{"compound": "ordered CaZnS1.5Se0.5", "space_group": "P3m1", "system": "(11-20) slab, 10.4 Å film", "method": "GGA-PBE", "electron affinity (EA) [eV]": 2.8}
{"compound": "YScAl2Ga2N6", "space_group": "Pmm2", "method": "GGA-PBE", "average distance from Al to its 6 nearest neighbors [Å]": 2.133}
{"compound": "nickel silicide (NiSi2)", "space_group": "Fm-3m", "system": "(111) slab, 9.3 Å film", "method": "PET-MAD-S 1.6 (machine-learned potential)", "γ_surf [J m-2]": 1.3}
{"compound": "Sc2InGaN4", "space_group": "I4/mmm", "method": "HSE", "calculated largest Eg near the Fermi energy [eV]": 1.222, "calculated E_gap (HOMO-LUMO) [eV]": 1.222}
{"compound": "NaAgClBr", "space_group": "R3m", "system": "(11-20) surface, 6.2 Å film", "method": "GGA-PBE", "electron affinity (EA) [eV]": 3.0}
{"compound": "ZrTiO4", "space_group": "Pmma", "system": "(100) surface, 3.9 Å film", "method": "r²SCAN", "electron affinity (EA) [eV]": 4.1}
{"compound": "ordered GeS0.5Te0.5", "space_group": "Cm", "system": "neutral vacant Ge site (Va_Ge) (6-fold site), 36-atom cell, from the pure elements", "method": "MACE-MPA-0 (machine-learned potential)", "energy of formation [eV]": -0.2}
{"compound": "titanium tin sulfide (TiSnS4)", "space_group": "Imma", "method": "PET-OMat-S (machine-learned potential)", "E_form [eV atom⁻¹]": -0.8}